Computed values

Compound, System, Functional, Remark, C_Q(⁶⁷Zn) [MHz]
amorphous oxide with a metal composition of In:Ga:Zn = 2:1:2, "Zn atom (bonded to 5 O at 1.93 to 2.14 Å), quenched structure 5, no defects", LAK on r²SCAN geometries, such values missed their lab check; a learned potential made the glass, -12.0
amorphous oxide with a metal composition of In:Ga:Zn = 1:2:1, "Zn atom (bonded to 4 O; 3.53 Å from the defect) at an O vacancy holding one H (charge +1; as H on metal; the missing O was bonded to 1 In, 1 Ga and 1 Zn; nearest metals Ga at 1.8 Å, Zn at 2.3 Å, In at 2.6 Å, Ga at 3.2 Å and Zn at 3.3 Å)", LAK on r²SCAN geometries, such values missed their lab check; a learned potential made the glass, 23.9
amorphous In-Zn oxide (In:Zn = 1:2), "Zn atom (bonded to 4 O; 3.76 Å from the defect) at an O vacancy (charge +2; the missing O was bonded to 2 In and 2 Zn; nearest metals Zn at 2.2 Å, In at 2.5 Å, Zn at 2.6 Å, In at 2.6 Å and Zn at 3.3 Å)", LAK on r²SCAN geometries, such values missed their lab check; a learned potential made the glass, 17.1
non-crystalline In-Zn oxide of metal composition In:Zn = 1:5, "Zn atom (bonded to 4 O; 3.57 Å from the defect) (the higher in coupling of 2 such) at an O vacancy (charge 0; the missing O was bonded to 1 In and 3 Zn; nearest metals Zn at 1.7 Å, Zn at 1.7 Å, Zn at 1.7 Å, In at 2.5 Å and In at 3.4 Å)", HSE06 on r²SCAN geometries, such values missed their lab check; a learned potential made the glass, 33.8